Computed values

BY in Pnma; r2SCAN; elastic constant C11 136 GPa; elastic constant C12 39.9 GPa; elastic constant C13 55.9 GPa; elastic constant C22 240 GPa; elastic constant C23 20.3 GPa; elastic constant C33 159 GPa
Al4Au3SnSr2 in P-4m2; r2SCAN; Drude plasma frequency 4.89 eV; rms electron group velocity at EF 7.20 ×10⁵ m/s; ρ·λ 15.3 ×10⁻¹⁶ Ω m²; lowest plasma frequency ωp 3.57 eV; largest intraband plasma frequency 5.43 eV; electrical resistivity times electron mean free path (ρ·λ) for transport along the best axis 12.5 ×10⁻¹⁶ Ω m²
In2Pd4Sr in I4/mcm; r2SCAN; absorption cross section per particle volume (C_abs/V) for a small sphere immersed in water, 400 to 700 nm 26 μm²/μm³; absorption cross section per particle volume (C_abs/V) for a small sphere immersed in water, 700 to 1350 nm 5.8 μm²/μm³
Ge2MgPt4 in P42/mnm; r2SCAN; Drude plasma frequency 4.50 eV; rms electron group velocity at EF 5.06 ×10⁵ m/s; ρ·λ 13.6 ×10⁻¹⁶ Ω m²; lowest plasma frequency ωp 4.22 eV; largest intraband plasma frequency 5.00 eV; electrical resistivity times electron mean free path (ρ·λ) for transport along the best axis 12.8 ×10⁻¹⁶ Ω m²
BCu2Mg2Pt4 in I4/mmm; r2SCAN; 450 nm reflectance 56 %; 550 nm reflectance 52 %; 633 nm reflectance 49 %; 650 nm reflectance 50 %
La5RuIn2 in Pbam; r2SCAN; average volume per atom 32.1 Å³/atom
Ba12InSr3 in P4/mmm; r2SCAN; net spin moment 0.00 μB per atom
ClCu6IrO8 in Fm-3m; HSE06; highest Cu on-site moment magnitude within atom-centered spheres 0.72 Bohr magnetons
HfMgPt2Sb2 in I-42d; r2SCAN; average volume per atom 21.2 Å³/atom
AsNbRh in Pnma; r2SCAN; main component Vzz of the EFG tensor at As 2.79 ×10²¹ V/m²; EFG asymmetry parameter η at the As site 0.64; magnitude of CQ(As) 21.0 MHz; frequency of the uppermost As NQR line 11.2 MHz
H8N2O5S2 in Pnma; r²SCAN+rVV10; electron DOS effective mass 5.0 m_e; conduction-band effective DOS at room temperature 2.8e+20 cm^-3; energy separation between the two lowest conduction bands 0.00 eV; effective hole mass 11 m_e; valence-band density-of-states effective mass 11 m_e; hole effective density of states (Nv) at room temperature 9.3e+20 cm^-3
GeHfNb in I4/mmm; r2SCAN; absorption cross section per particle volume (C_abs/V) for a small sphere immersed in water, 400 to 700 nm 13 μm²/μm³; absorption cross section per particle volume (C_abs/V) for a small sphere immersed in water, 700 to 1350 nm 4.9 μm²/μm³
C19H15NO2 in P-1; r²SCAN+rVV10; main component Vzz of the EFG tensor at N -11.4 ×10²¹ V/m²; EFG asymmetry parameter η at the N site 0.03; magnitude of CQ(N) 5.64 MHz; frequency of the uppermost N NQR line 4.27 MHz
C12H23Al2NO in P-1; r²SCAN+rVV10; electron m* at 16° relative to [101] 15 m_e; electron m* at 6° relative to [1−1−1] 47 m_e
ilmenite-type cadmium metastannate; r2SCAN; cadmium 4d occupation number per atom 10; occupied Cd 4d band center relative to the valence band maximum -5.96 eV; tin 5s occupation number per atom 0.7; occupied Sn 5s band center relative to the valence band maximum -5.86 eV; tin 5p occupation number per atom 0.9; occupied Sn 5p band center relative to the valence band maximum -3.20 eV
C15H18N4 in P-1; r²SCAN+rVV10; carbon 2p occupation number per atom 2.9; occupied C 2p band center relative to the valence band maximum -4.44 eV; hydrogen 1s occupation number per atom 0.7; occupied H 1s band center relative to the valence band maximum -4.68 eV; nitrogen 2p occupation number per atom 3.2; occupied N 2p band center relative to the valence band maximum -4.56 eV